Calculations on a Ga atom (with a share of the trapped electrons; neighbours O at 1.85, 1.92 and 1.95 Å; nearest metal In at 2.62 Å; 2.16 Å from the defect) at an O vacancy holding one H (charge -1; as H on metal; the missing O was bonded to 1 In, 1 Ga and 2 Zn; nearest metals Zn at 1.8 Å, In at 2.0 Å, Ga at 2.2 Å, Zn at 2.3 Å and In at 3.4 Å) in amorphous InGaZnO4 (cooled at 270 K/ps) with r²SCAN ΔSCF (remark: not checked against measurements; a learned potential made the glass; it may ionize in a larger cell; metals trap two of the electrons, and in HSE06 such forms are almost never as stable as charge +1; includes a lasting rearrangement of the glass; without the cell's charged background, about 0.2 eV higher per unit of positive charge) yield a ΔBE(Ga 2p) relative to the Ga mean in the defect-free film of -0.64 eV. Calculations on interstitial Ga in monoclinic gallia (charge +3, on the Ga site with 6 O at 1.94 to 2.08 Å, atom: Ga with 4 O at 1.78 to 1.99 Å, part of the defect) with HSE06 ΔSCF on r²SCAN geometries (remark: such values missed their lab check, which had only other elements) yield a Ga 2p core-level binding energy shift relative to the average over Ga sites in the perfect crystal of 2.01 eV.